Calculated properties

Within r2SCAN, an In dopant on a Mn site in rhombohedral lanthanum cobalt manganite (1 in 4) is found to have a density of states within about 0.4 eV of the Fermi level of 0.191 states/eV per atom, a spin polarisation near the Fermi level of -82.61 %, a net spin moment of the cell of 22 μB and a largest spin moment on one atom of 2.811 μB.
Within PBEsol, orthorhombic Zr₂PdPt₃Si₄ (zirconium palladium platinum silicide) [C222] is found to have a density of states within about 0.4 eV of the Fermi level of 0.548 states/eV per atom and an energy of mixing from ZrPt2Si2 and ZrPd2Si2 in the I4/mmm structure of -7.444 meV/atom.
A Ga dopant on a Sn site (7-fold site) in rhombohedral intermetallic Pd₂NiSn₄ [R3̄m] (1 in 16) was studied in PBEsol, where its density of states within about 0.4 eV of the Fermi level equals 0.372 states/eV per atom.
A Pb dopant on an In site (9-fold site) in trigonal intermetallic CoAuIn₃ [P3m1] (1 in 18) was studied in r2SCAN, where its density of states within about 0.4 eV of the Fermi level equals 0.370 states/eV per atom.
monoclinic Ba₄BiTeO [P2₁/m] was studied in rev-vdW-DF2, where its density of states within about 0.4 eV of the Fermi level equals 0.697 states/eV per atom.
A W dopant on a Cu site (next to 4 Al and 4 Cu) in D03 Cu₃Al (1 in 24) was studied in HSE06, where its density of states within about 0.4 eV of the Fermi level equals 0.275 states/eV per atom.
Within r2SCAN, I substituting for Se (site 6 of 6) in TiSnTaSe6 [P3m1] (1 in 24) is found to have a density of states within about 0.4 eV of the Fermi level of 0.303 states/eV per atom.
Within r2SCAN, monoclinic BaSr₃Ag₄As₂Sb₂ [Cm] is found to have a density of states within about 0.4 eV of the Fermi level of 0.048 states/eV per atom and an energy of mixing from Ba2Ag2AsSb and Sr2Ag2AsSb in the P-6m2 structure of 3.798 meV/atom.